Calculated properties

monoclinic Cd3S3TeZn (Cm), Mn_Zn, 1 of 4 replaced
functional: r2SCAN+rVV10
net spin magnetisation per cell: 5 μ_B
largest atomic spin magnetic moment: 4.373 μ_B